DFT results

Crystal; Symmetry; System; Functional; Remark; Result
a-SiO2 (4.1 F/nm²); -; etch step (*O)2SiF2 + H2O(g) → (*O)SiF2(OH) + *OH (H2O breaking the Si-O back bond), central Si with r(Si–F) = 1.56, 1.58 Å and r(Si–O) = 1.60, 1.61 Å before reaction, scissile bond 1.61 Å, A_cell = 1.45 nm²; r2SCAN+rVV10; "one patch of a glass that a learned potential made; one site of one small amorphous model; the surface is metastable, as it has a lower form"; "zero-point correction to the activation barrier (from the adsorbed state) -0.08 eV; zero-point correction to the transition-state energy (relative to the separated reactants) -0.01 eV; zero-point correction to the adsorption energy before reaction 0.08 eV; zero-point correction to the reaction energy (from the separated reactants to the product) 0.07 eV"
free pair of neutral tungsten and bismuth atoms; -; lowest-energy electronic solution found, vs. two non-interacting atoms; scalar-relativistic MP2; "not checked against measurements; lacks spin-orbit coupling, which matters here; less sure, as one determinant describes the pair poorly"; interaction energy (1.5 Å apart) 43.98 eV
wurtzite-structure AlN containing 16.7 at.% zinc and 16.7 at.% hafnium relative to total cations; -; (0001) growth plane, +3% biaxial strain, disorder represented by a single quasi-random Al32Zn8Hf8N48 supercell; r2SCAN+rVV10; not checked against measurements; "static permittivity perpendicular to c (at fixed strain) 10.09; static permittivity along c (at fixed strain) 14.82"
unsupported (001) nanosheet comprising 6 cationic layers of orthorhombic Pca21-ZrO2; -; P along c, 1 F⁻ added to the P+ surface and 1 H⁺ to the P− surface per 27 Å²; one-shot HSE06 on r2SCAN+rVV10 orbitals and geometries; "not checked against measurements; sensitive to the arrangement of H; the k-mesh can miss a band edge"; "ionisation energy (polarization's positive face) 7.00 eV; ionisation energy (polarization's negative face) 7.22 eV; electron affinity (polarization's positive face) 2.23 eV; electron affinity (polarization's negative face) 2.46 eV; computed band gap (counting any surface states) 4.76 eV"
hydroxylated monoclinic HfO2(-111), with 2.3 terminal OH and 2.3 bridging OH per nm²; -; "surface Hf atom (bonded to 6 O, and to F of the adsorbate; 1.5 Å below the adsorbate-free surface's top heavy atom; one of 2 alike) beside reacted F2 (split into 2 × F (on Hf)), coverage 0.76 per nm²"; r2SCAN ΔSCF on r2SCAN+rVV10 geometries; "its lab check passed, but had no case like this; other products may be lower; less sure for a transition metal in a compound"; "core-level Hf 4f7/2 binding-energy shift (relative to the substrate's own line) 0.10 eV; initial-state part of the Hf 4f7/2 shift (relative to the substrate's own line) -0.18 eV; final-state (screening) part of the Hf 4f7/2 shift (relative to the substrate's own line) 0.28 eV"
zinc blende GaN doped with 12.5% B on the cation sites; -; cell and ions relaxed to zero stress, single Ga42B6N48 SQS cell; r2SCAN+rVV10; not checked against measurements; energy relative to the wurtzite phase 0.4 meV per formula unit
BaTiO3; P4mm; tetragonal perovskite structure, in tension along [001], other stresses relaxed; r2SCAN meta-GGA; "in r2SCAN the structure is unstable, or nearly so, even before it's strained; the structure may change to another form before the highest stress; on a k-mesh that may miss the band edges"; "computed band gap (at 12.5% tensile strain) 2.27 eV; computed band gap (at 15% tensile strain) 2.28 eV; computed band gap (at 17.5% tensile strain) 2.29 eV; computed band gap (at 20% tensile strain) 2.30 eV; computed band gap (at 22.5% tensile strain) 2.30 eV; computed band gap (at 25% tensile strain) 2.29 eV"
O2* on tetragonal MoSi2(110) (Mo/Si termination); -; -; optB88-vdW//rev-vdW-DF2; "the same calculation in rev-vdW-DF2 missed its lab check on binding energies; some starts fell apart, so it may be short-lived"; "harmonic free energy of adsorption at 10 Pa (200 °C) -1.65 eV; harmonic free energy of adsorption at 10 Pa (300 °C) -1.40 eV; harmonic free energy of adsorption at 10 Pa (400 °C) -1.15 eV"
t-ZrO2:Al (P42/nmc) with 18.8% Al on the cation sublattice and 4.69% charge-compensating V_O on the O sublattice; -; cell and ions relaxed to zero stress, single Zr26Al6O61 SQS cell; r2SCAN+rVV10; "not checked against measurements; the tetragonal cell is distorted, and is tetragonal only on average"; "shortest edge of the pseudocubic cell 5.012 Å; middle edge of the pseudocubic cell 5.063 Å; longest edge of the pseudocubic cell 5.167 Å"
amorphous Ga-Zn-O with Ga:Zn = 5:1; -; "O atom (bonded to 3 Ga; 2.98 Å from the defect) at an O vacancy holding one H (charge +1; as H on metal; the missing O was bonded to 3 Ga; nearest metals Ga at 1.8 Å, Ga at 2.2 Å, Ga at 2.4 Å, Ga at 3.3 Å and Ga at 3.5 Å)"; r2SCAN meta-GGA; "not checked against measurements; a learned potential made the glass; without the cell's charged background, about 0.2 eV higher per unit of positive charge; with the core hole its sign may differ"; "initial-state O 1s binding-energy shift (relative to its element's mean in the defect-free film) 0.68 eV; initial-state O 1s binding-energy shift (relative to the same atom without the defect) 0.01 eV"
Ti2N; P4_2/mnm; vacancy-assisted manganese migration, Ti-site substitutional–vacancy pair, vacancy also on the Ti site; PBEsol on r2SCAN geometries; "not checked against measurements; activation energies built on it missed their lab check"; "migration barrier (within the (001) plane) 2.27 eV; upper bound on the migration barrier (in all three dimensions) 2.39 eV; top of the highest hop in which the guest moves (above the lowest guest-vacancy pair) 2.17 eV"
amorphous In-Ga-Zn-O (In:Ga:Zn = 1:1:2); -; "O atom (of a hydroxyl; neighbours Zn at 1.97 Å (which has 6 O), Ga at 2.17 Å (5 O), In at 2.22 Å (5 O); H at 1.000 Å; 1.0 Å from the defect) at interstitial H (charge -1; as a hydroxyl; nearest metals Zn at 2.5 Å, Zn at 2.5 Å, Zn at 2.6 Å, Ga at 2.7 Å and In at 2.8 Å)"; LAK ΔSCF on r2SCAN geometries; "a learned potential made the glass; metals trap two of the electrons, and in HSE06 such forms are almost never as stable as charge +1; includes a lasting rearrangement of the glass; without the cell's charged background, about 0.2 eV higher per unit of positive charge"; core-level O 1s binding-energy shift (relative to its element's mean in the defect-free film) 0.45 eV
amorphous Al2O3 with a surface F density of 7.2 nm⁻²; -; reaction F* + MoOCl4 → MoOFCl4* (bound by one of its O in the place of that F), simulation cell cross-section 1.11 nm²; rev-vdW-DF2//r2SCAN+rVV10; "r2SCAN+rVV10 missed its lab check on barriers; includes a rearrangement of the surface; one patch of a glass that a learned potential made; the slab has a lower form"; activation barrier (from the adsorbed state) 1.07 eV
amorphous InGaZnO4 of low density (4.75 g/cm³); -; O atom (neighbours Ga at 1.85 Å (which has 4 O), Ga at 1.88 Å (4 O), In at 2.20 Å (6 O)), defect-free, quenched sample 6; r2SCAN meta-GGA; "not checked against measurements; a learned potential made the glass"; initial-state O 1s binding-energy shift (relative to its element's mean in the defect-free film) -0.25 eV
the aqueous cleavage of the Ta-O bond of TaO(OH)2-OTaO(OH)2 (a cluster model of Ta2O5) by HO2⁻ (keeping its O-O bond); -; 3 further explicit waters, etchant at 1 mol/L, a path on which the metal first binds the new group; r2SCAN-D4/SMD//B3LYP-D4; "this method missed its lab check; in ωB97M-V/SMD it lies below a neighboring minimum, so is no barrier from that side; includes the metal's uptake of water; the metal may hold too few waters; forms with a further bridge, which can be much lower, were left out"; "Gibbs energy of the first transition state relative to the separated reactants (Ta-O forms, 25 °C) -85.3 kJ/mol; Gibbs energy of the second transition state relative to the separated reactants (H transfer, 25 °C) -112.8 kJ/mol"
monoclinic Hf0.5Zr0.5O2 (P21/c) alloyed with Ga and Ta at 3.12% and 3.12% of the metal sites, respectively; -; cell and ions relaxed to zero stress, single Hf15Zr15GaTaO64 SQS cell; r2SCAN+rVV10; -; "effective coordination number of Ta 6.5; mean bond length of Ta 2.041 Å; effective coordination number of O 3.4; mean bond length of O 2.126 Å"